With HISS, we obtain for the vacancy–aluminum complex ($\mathrm{Vac_{Zn}}$–$\mathrm{Al_{Ga}}$) in GaInO$_4$Zn (No. 10) (no cation disorder, net spin moment 0 μB in charge state 0 and 1 μB in charge state -1, charge state 0 being a metastable configuration) (remark: one charge is never the lowest (negative U); may be a broken-symmetry spin state; such barriers missed their lab check, and real ones can be far lower) a Marcus barrier for conduction-band electron capture by the 0 charge state of 0.33 eV and a Marcus-theory energy barrier to hole capture, initial charge -1 of 0.00 eV.
Calculations on the potassium–carbon complex ($\mathrm{K_{i}}$–$\mathrm{C_{O}}$) in alpha-quartz O$_2$Si (μ$_{tot}$(q = +1) = 2 μB, μ$_{tot}$(q = 0) = 1 μB, q = +1 in a metastable atomic configuration) with DD-r²SCAN (remark: one vibration describes it poorly; the carrier changes its orbital on the way; such barriers missed their lab check, and real ones can be far lower) yield a Marcus barrier for conduction-band electron capture by the +1 charge state of 2.43 eV and a Marcus-theory energy barrier to hole capture, initial charge 0 of 0.57 eV.
With HISS, we obtain for the hydrogen–boron complex ($\mathrm{H_{i}}$–$\mathrm{B_{C}}$) in 4H-CSi (No. 186) (C_k site, net magnetic moment 1 μB when the charge is -1 and 0 μB when it is -2) (remark: one charge is never the lowest (negative U); the pair isn't bound at some charges; one vibration describes it poorly; from an extrapolated curve; such barriers missed their lab check, and real ones can be far lower) a Marcus barrier for conduction-band electron capture by the -1 charge state of 0.03 eV.
With r²SCAN, we obtain for Bi on Si's site next to interstitial C in diamond cubic Si (Fd-3m) (net spin 0 μB at charge +1 and 1 μB at charge 0, in a metastable form at charge 0) (remark: other motions may carry the capture; such barriers missed their lab check, and real ones can be far lower) a Marcus barrier for conduction-band electron capture by the +1 charge state of 0.21 eV.
Calculations on the vacancy–silicon complex ($\mathrm{Vac_{Ga}}$–$\mathrm{Si_{As}}$) in zinc-blende AsGa (total magnetic moment 0 μB for q = 0 and 1 μB for q = -1) with HISS (remark: it has rearranged away from the named sites; the same atoms are lower as another defect; one charge is never the lowest (negative U); one vibration describes it poorly; from an extrapolated curve; such barriers missed their lab check, and real ones can be far lower) yield a Marcus barrier for conduction-band electron capture by the 0 charge state of 0.01 eV, an E$_b$,p (classical, CC diagram, q = -1 before capture) of 0.32 eV and a Marcus-theory energy barrier to hole capture, initial charge -1 of 0.03 eV.
Calculations on the hydrogen–magnesium complex ($\mathrm{H_{i}}$–$\mathrm{Mg_{Hf}}$) in ordered Hf$_{0.5}$Zr$_{0.5}$O$_2$ (No. 7) (total magnetic moment 0 μB for q = +1 and 1 μB for q = 0) with HISS (remark: one charge is never the lowest (negative U); one vibration describes it poorly; the host also self-traps holes; from an extrapolated curve; such barriers missed their lab check, and real ones can be far lower) yield a Marcus-theory energy barrier to hole capture, initial charge 0 of 0.28 eV.